First-principles data

TiN(001)/a-HfO2/TiN(001) stack with 5.2 extra O atoms per nm², Hf atom (bonded to 5 O at 1.89 to 2.12 Å; 3.5 Å from the defect's centre; 3.4 Å into the amorphous HfO2 from the electrode's outer plane) at La on Hf's site (2.9 Å into the amorphous HfO2 from the electrode's outer plane) in a stack | PBEsol ΔSCF on r2SCAN geometries (remark: atoms' shifts narrowly missed their lab check; one small model of the interface; the stack has a lower, rebuilt form; includes a wider rearrangement of the stack; atoms move off their sites; the oxide's binding energies are probably too high) | difference of the Hf 4f binding energy from that of gaseous HfF4 (the solid's counted from the Fermi level, and the gas's from the vacuum level) -9.50 eV